crystal & space group & case & functional & remark & result \\
\hline
A-type Y2O3 & P-3m1 & neutral O vacancy (4-fold site), 30-atom cell, Y-rich & MACE-MPA-0 (machine-learned potential) & - & formation energy E$_{f}$ 0.0 eV \\
ordered Sn$_{0.5}$Ge$_{0.5}$S$_{1.5}$Se$_{0.5}$ & C2/m & neutral vacant S site (next to 2 Ge and 1 Sn), pure-element reservoirs, 24-atom supercell & LDA & - & formation energy E$_{f}$ 1.1 eV \\
ordered ZrSn$_{0.5}$Ge$_{0.5}$SiN$_{4}$ & Pm & - & PBE & - & average volume per atom 14 A^3/atom \\
CNTi$_{2}$ & R$\bar{3}$m & (10$\bar{1}$0) face, 4.3 Å thick & PBE & doubtful: it includes the strain energy of another functional's geometry & surface formation energy 3.3 J m-2 \\
CuInTe$_{2}$ & C2/m & (0 1 0) face, 8.3 Å thick & PET-OMAD-S (machine-learned potential) & - & surface formation energy 0.4 J m-2 \\
Hf2ZrTiCl16 & P1 & - & rev-vdW-DF2 & - & average volume per atom 26 A^3/atom \\
ordered Si$_{0.5}$Ge$_{0.2}$Sn$_{0.3}$ & Cm & Sb incorporated on the Si sublattice (site 5 of 5), 10% Sb substitution & PBEsol & - & density of states within about 0.4 eV of the Fermi energy 0.188 states/eV per atom \\
CsCl-type AlCo & - & (1 1 0) face, 14.1 Å thick & PET-OMat-S (machine-learned potential) & - & surface formation energy 2.1 J m-2 \\
ordered Mg$_{0.5}$Cd$_{0.5}$S$_{0.5}$Se$_{0.5}$ & R3m & As incorporated on the S sublattice, site fraction 1/7 & PET-OMat-S (machine-learned potential) & - & ΔE$_{sub}$ 2.2 eV \\
GeSb$_{2}$Te$_{4}$ & - & neutral Sb-on-Ge antisite in a sheet, supercell size: 28 atoms & BLYP & - & theoretical largest eigenvalue gap in the neighborhood of the Fermi level 0.583 eV; theoretical gap between the highest occupied and lowest unoccupied levels 0.000 eV \\
Pb6S5Se & P-3m1 & neutral Se-on-S antisite (site 2 of 3), 36-atom cell, from the pure elements & LDA & - & formation energy E$_{f}$ 0.2 eV \\
GeSe$_{4}$Tl$_{2}$Zn & I$\bar{4}$2m & - & PET-OMAD-S (machine-learned potential) & - & lowest ω$_{opt}$(Γ) (< 0 if imaginary) 21.41 cm⁻¹ \\
PtPd2Ni3Si3 & Amm2 & neutral Pt-on-Si antisite (next to 6 Ni, 2 Pd and 1 Pt), 36-atom cell & PBEsol & - & average outward displacement of the defect's nearest neighbors 0.133 Å; largest displacement of a host atom 0.424 Å \\
Al$_{8}$La$_{3}$Y & P$\bar{4}$m2 & - & PET-OMAD-S (machine-learned potential) & - & Voigt–Reuss–Hill shear modulus 37.18 GPa; E$_{Hill}$ 93.83 GPa; maximum phonon frequency at Γ (simulation cell) 328.2 cm⁻¹; energy of mixing ΔE$_{mix}$ (reference states: YAl$_{2}$ and LaAl$_{2}$, both in space group Fd$\bar{3}$m) 11.94 meV/atom; Poisson's ratio (Hill) 0.262; polycrystalline P-wave velocity 4.935 km/s \\
CoMoTa & P3m1 & - & MACE-MPA-0 (machine-learned potential) & - & average volume per atom 15 A^3/atom \\
InO$_{3}$Sc & C2/m & (1 0 0) face, 11.5 Å thick & PBEsol & - & EA 4.2 eV \\